Simulation summary

formula, symmetry, case, theory, remark, result
Pb3SnS4, "Amm2, No. 38", -, DFT-LDA, -, enthalpy of formation -0.6 eV atom⁻¹
B19 NbPt, -, -, r²SCAN, -, enthalpy of formation -0.7 eV atom⁻¹
ScTlTe2, "R-3m, No. 166", -, BEEF-vdW, -, volume 33 A^3/atom
LaSc3O6, R3, -, HSE, -, calculated min. direct gap 6.102 eV
IrPd2Al4, Cmmm, -, WC, -, calculated band gap 0.0 eV
LiBO2, C2/c, -, HSE06+D3, -, ⟨d⟩ from the Li site to its 2 NNs 1.876 angstrom
Na2TlAsSe4, "I-42m, No. 121", -, GGA-PBEsol, doubtful, hole conductivity effective mass (directional harmonic mean) 0.925 m_0
GaAl3N4, "Amm2, No. 38", (001) plane strained biaxially by -1%, r²SCAN, -, lattice constant a 3.082 angstrom; unit cell dimension b 6.165 angstrom; c 8.890 angstrom; density 4.064 g/cc; nearest-neighbor distance averaged over all atoms 1.888 angstrom; shortest center-to-vertex distance in the Ga coordination polyhedron 1.931 angstrom
CsRb3Co2O4, Amm2, -, r²SCAN, -, enthalpy of formation -1.3 eV atom⁻¹
La5YAu4Ag2, "I4mm, No. 107", -, AM05, -, DOS within ~0.4 eV of E_F 0.958 states/eV per atom
MoWTe4, "P-3m1, No. 164", "(2,2) superlattice", HSE, -, calculated band gap 1.2 eV
Cs2PbI4, "C2/m, No. 12", -, GGA-PBEsol, -, B_0 14 GPa